Calculated properties

NiCrTe3 (R-3) was studied in HSE06, where its calculated band gap equals 0.0 eV.
PbTa3S6 (P63/mcm) was studied in r²SCAN (remark: metallic, and in good metals electrons carry most of the heat), where its B/G equals 1.60, its longitudinal wave speed cL equals 4.29 km/s, its shear wave velocity equals 2.50 km/s, its Debye velocity equals 2.78 km/s, its TD equals 296 K and its minimum lattice contribution to the thermal conductivity equals 0.66 W/(m K).
Within r²SCAN, Sr2RhSi3 (Fmmm) is found to have a calculated band gap of 0.0 eV.
Within r²SCAN, AgAuZn6 (R-3) is found to have an elastic modulus c15 of -4.6 GPa.
Within r²SCAN+U shifted to the HSE06 gap, Mg30CoMnO32 (P4/mmm) is found to have a direct-transition absorption onset at α = 1 × 10⁴ cm⁻¹ of 5.05 eV, a calculated absorption onset energy minus bandgap of 1.22 eV, a direct-transition absorption onset at α = 10 × 10⁴ cm⁻¹ of 5.09 eV, an α_dir(589 nm) of 0.00 per μm and an ideal PCE at 0.5 μm absorber thickness (direct transitions only) of 0.0 %.
Sc3GeN2 (P63/mmc) was studied in r²SCAN, where its minimum scandium–nitrogen bond distance d_min equals 2.19 Å and its minimum scandium–germanium bond distance d_min equals 2.87 Å.
Within r²SCAN+U+rVV10, ZrTiI6 (C2/m) is found to have an unsigned on-site spin magnetic moment (Ti, w/ SOC) of 1.48 Bohr magnetons.
CsScP2SeS6 (C2) was studied in r²SCAN+rVV10, where its mh* at 12° from [10−1] equals 1.3 m_e, its mh* at 4° from [101] equals 2.1 m_e and its hole effective mass along the b axis equals 6.5 m_e.
Within r²SCAN shifted to the HSE06 gap, KLiMoO4 (Cc) is found to have a direct-transition absorption onset at α = 1 × 10⁴ cm⁻¹ of 6.15 eV, a calculated absorption onset energy minus bandgap of 0.00 eV, a direct-transition absorption onset at α = 10 × 10⁴ cm⁻¹ of 6.20 eV, an α_dir(589 nm) of 0.00 per μm and an ideal PCE at 0.5 μm absorber thickness (direct transitions only) of 0.0 %.
CrMnFeAs (F-43m) was studied in r²SCAN, where its occupation n_3d per Cr atom equals 5.2, its centroid of the occupied Cr 3d PDOS (EF = 0) equals -2.92 eV, its occupation n_3d per Mn atom equals 5.7, its centroid of the occupied Mn 3d PDOS (EF = 0) equals -2.91 eV, its occupation n_3d per Fe atom equals 7.0 and its centroid of the occupied Fe 3d PDOS (EF = 0) equals -1.96 eV.
Within r²SCAN, Sc2Ti2Sn2O (I4/mmm) is found to have an unsigned on-site spin magnetic moment (Ti, w/ SOC) of 0.69 Bohr magnetons.
CaIn2Se4 (Cmcm) was studied in r²SCAN+rVV10, where its enthalpy of formation equals -1.1 eV/atom.
Mn2CuAl3 (Cmmm) was studied in r²SCAN, where its G equals 78.6 GPa, its Young's modulus E equals 190 GPa, its Poisson ratio equals 0.21, its ρ_calc equals 5.22 g/cm3, its K equals 109 GPa and its universal anisotropy factor AU equals 1.0.
Within r²SCAN, TlFePuO6 (P-31c) is found to have an enthalpy of formation of -1.8 eV/atom.
CoPt15Zn4 (P4/mmm) was studied in r²SCAN, where its net spin moment equals 0.0 μB/atom.
La2Ni3RhAs4 (P-4m2) was studied in r²SCAN, where its occupation n_5d per La atom equals 2.3, its occupation n_4f per La atom equals 0.2, its centroid of the occupied La 4f PDOS (EF = 0) equals -2.09 eV, its occupation n_3d per Ni atom equals 8.8, its centroid of the occupied Ni 3d PDOS (EF = 0) equals -2.34 eV and its occupation n_4d per Rh atom equals 8.3.
Within r²SCAN, Ti6CN (P-31c) is found to have a G of 50.1 GPa, a Young's modulus E of 136 GPa, a Poisson ratio of 0.36, a ρ_calc of 4.61 g/cm3, a K of 159 GPa and a universal anisotropy factor AU of 3.2.
YSc5Mg6 (Immm) was studied in r²SCAN, where its calculated band gap equals 0.0 eV.
Within r²SCAN+rVV10, La2GeAs (Cmcm) is found to have a real part ε1 of the complex permittivity for 633 nm light of 9.3 and an imaginary dielectric function ε2(633 nm) of 10.
Within r²SCAN shifted to the HSE06 gap, SrMn2AsP (I4mm) is found to have a long-wavelength refractive index of 3.40, an electronic contribution to the dielectric constant of 11.5, a n(589 nm) of 3.71, a Δn(λ → ∞) of 0.019, a Δn at 589 nm of 0.198 and a direct-transition absorption onset at α = 1 × 10⁴ cm⁻¹ of 1.27 eV.
CrMn2B4 (Immm) was studied in r²SCAN, where its free-carrier plasma frequency equals 3.92 eV, its √⟨v_F²⟩ equals 3.58 ×10⁵ m/s, its λ × ρ0 equals 12.5 ×10⁻¹⁶ Ω m², its smallest intraband plasma frequency equals 3.38 eV, its highest plasma frequency ωp in any direction equals 4.26 eV and its best-axis ρλ equals 11.3 ×10⁻¹⁶ Ω m².
Within r²SCAN, V2W2Mo5 (P-1) is found to have an incompressibility of 267 GPa.
Within r²SCAN, BaAu2GaAl (I-4m2) is found to have a Ga quadrupolar coupling constant CQ (absolute value) of 7.61 MHz, a frequency of the uppermost Ga NQR line of 3.81 MHz, a Vzz(Al) of -1.01 ×10²¹ V/m², an Al-site field-gradient asymmetry parameter of 0.00, an Al quadrupolar coupling constant CQ (absolute value) of 3.58 MHz and a frequency of the uppermost Al NQR line of 1.07 MHz.
CsCuO (Cmcm) was studied in HSE06, where its calculated minimum vertical gap between the valence and conduction bands equals 2.22 eV and its calculated band-gap energy (incl. SOC) equals 2.20 eV.